A (10-10)-oriented surface of wurtzite Si0.5Ge0.5 (P63mc, no. 186) (hydrogen-terminated film, 13.6 Å thick) was studied in PBEsol, where its ionisation energy equals 4.31 eV.
Within HSE06+D3(BJ), a (11-20)-oriented surface of Al3PAsSb (P3m1, no. 156) (6.2-Å-thick slab) is found to have a theoretical Eg^dir of 0.747 eV.
The (010) surface of CaV2O6 (C2/m) (5.5 Å film) was studied in PBEsol, where its electron affinity equals 4.79 eV.
Within r2SCAN, the neutral H interstitial (H_i) in ordered Zn0.25Cd0.75Se (P-43m, no. 215) (32-site supercell, all Δμ = 0 relative to the elemental phases) is found to have an E_f of 2.13 eV.
Within PBE, ordered Sn0.1Ge0.1Si0.8 (P1, no. 1) (remark: doubtful: it includes the strain energy of another functional's geometry) is found to have a ΔHf of 0.06 eV per atom.
A neutral O vacancy (V_O) (next to 2 Ge and 1 Sn) in ordered Ge0.5Sn0.25Si0.25O2 (Immm, no. 71) (36 atoms/cell) was studied in PBEsol, where its theoretical widest gap in the density of states around EF equals 1.927 eV and its theoretical occupied-unoccupied gap equals 1.927 eV.
Within PBE+D3(BJ), HfZrS3Se (P3m1) is found to have a lattice parameter along the a axis of 3.644 Å and a c of 11.64 Å.
Within PBE, Ga incorporated on the Sn sublattice (Ga_Sn) in Ti2CSn MAX phase (P63/mmc, no. 194) (1/8 substitution) is found to have a DOS within ~0.4 eV of EF of 0.456 states/eV per atom.
Ge2TiSiN4O2 (P1, no. 1) was studied in PBEsol, where its direction-averaged optical dielectric constant equals 4.386 and its mean long-wavelength refractive index equals 2.094.
Within PBE, BeCdSn2P4 (I-4, no. 82) is found to have a ΔHf of -0.16 eV per atom.
Within LDA, a (010)-oriented surface of ordered Mg0.25Cd0.75O (Cm, no. 8) (8.9-Å-thick slab) is found to have an ionisation energy of 6.12 eV.
A (100)-oriented surface of ordered InP0.6Sb0.4 (Imm2, no. 44) (4.3-Å-thick slab) was studied in r2SCAN, where its mean NN distance equals 2.558 Å, its geometric slab thickness excluding atomic radii equals 3.242 Å and its smallest interatomic separation equals 2.489 Å.